With HSE06 (relaxed in HSE06), we obtain for one N atom replacing one O atom in a-InGaZnO4 at a reduced density of 5.24 g/cm³ (at an O site originally bonded to Ga at 1.87 Å, In at 2.11 Å, In at 2.15 Å) (remark: a learned potential made the glass; not checked against measurements, and a related check on crystals missed; the RPA puts such levels lower in energy; one site in one model) a (+/-) defect level below the bottom of the conduction band of 1.21 eV.